Computed values

LDA run on Cd1 Cu2 Se2 Si1 Te2 [Fmm2, no. 42] (remark: doubtful: the gap is so narrow that the bands may be crossed or inverted) finished: calculated band gap = 0.07 eV
LDA run on C₇H₈Se [P2₁, no. 4] finished: calculated band gap = 3.05 eV
rev-vdW-DF2 run on Cl1 Fe1 O3 Sr2 [P4/nmm, no. 129], on the lattice of Ca2FeO3Cl finished: calculated band gap = 0.00 eV
GGA-PBEsol run on Pb4 S2 Se1 Sn4 Te5 [P2/m, no. 10] finished: calculated band gap = 0.00 eV
mTASK run on Mg8 Se1 Te7 [Pmm2, no. 25], +1.5% uniaxial strain along [010] finished: calculated band gap = 4.70 eV
HSE run on La1 O8 Ru1 Sr3 Zn1 [Amm2, no. 38], -1.6% biaxial strain in the (100) plane finished: calculated band gap = 2.29 eV
r²SCAN run on Co2 Si3 Ti1 Zr2 [Cmc2₁, no. 36], +2% biaxial strain in the (001) plane finished: calculated band gap = 0.00 eV
HSEsol run on RhSn [P213] finished: calculated band gap = 0.00 eV
rev-vdW-DF2 run on HfPdFeGa [I-4m2], +3.6% shear strain between [001] and [110] finished: calculated band gap = 0.00 eV
LDA run on C₁₄N₂H₆SeS [P1, no. 1], at 3 GPa finished: calculated band gap = 1.43 eV
r²SCAN run on Ag2 Al1 [Cmmm, no. 65], +0.5% uniaxial strain along [010] finished: calculated band gap = 0.00 eV
HSE12 run on Al1 Ga3 Li4 O8 [P1, no. 1] finished: calculated band gap = 5.99 eV